First-principles data

the (100) AlTiTaO6 surface in P4_2nm (6.9 Å film) was studied in AM05, where its calculated smallest direct gap equals 2.485 eV.

Zr3Ge2SiN8 in Imm2 was studied in DFT (LDA), where its calculated widest gap near the Fermi level equals 1.060 eV and its calculated gap between filled and empty levels equals 1.060 eV.

Pd2Ag5 in P-1 was studied in r2SCAN+SOC, where its density of states within about 0.4 eV of the Fermi level equals 0.268 states/eV per atom.

Within HSE12s, Na3GaH6 in Fm-3m is found to have a volume of 11.7 Å³ per atom.

Within DFT (r2SCAN), K2NaBi in P6_3/mmc is found to have a calculated smallest direct gap of 0.388 eV.

Within DFT-PBEsol, a (100)-oriented film of V5Mo2 (about 9 Å thick ({332} on the underlying cubic axes)) is found to have a lattice constant a of 4.200 Å, a lattice constant b of 5.055 Å, a mean distance to the nearest neighbour of 2.483 Å and a height between the outermost atoms of 7.789 Å.

Within DFT (r2SCAN), an antimony substitutional on silicon (SbSi) (9-fold site) in MgRh6Si4 in P-6m2 (1 in 12) is found to have a substitution energy of 1.72 eV.

Nb2Mn3Rh in P6_3/mmc was studied in hybrid DFT (HSE06), where its density of states within about 0.4 eV of the Fermi level equals 0.656 states/eV per atom.